wurtzite AlN (P63mc), Ge on Al's site next to Y on Al's site, charge 0, spin 1/2, about C1 symmetry / DD-PBE0 on HSE06 geometries (remark: this charge is never the stable one) / total spin-up minus spin-down population of the Al atoms: 0.14 electrons / total spin-up minus spin-down population of the Ge atoms: 0.27 electrons / total spin-up minus spin-down population of the N atoms: 0.47 electrons / total spin-up minus spin-down population of the Y atoms: 0.12 electrons
α-Al2O3 (R-3c), complex of Zn incorporated on the Al sublattice and Y incorporated on the Al sublattice, +1 charge state, S = 1, near-C1 symmetry / r²SCAN on HSE06 geometries / total spin-up minus spin-down population of the Al atoms: -0.04 electrons / total spin-up minus spin-down population of the O atoms: 1.99 electrons / total spin-up minus spin-down population of the Y atoms: 0.01 electrons / total spin-up minus spin-down population of the Zn atoms: 0.04 electrons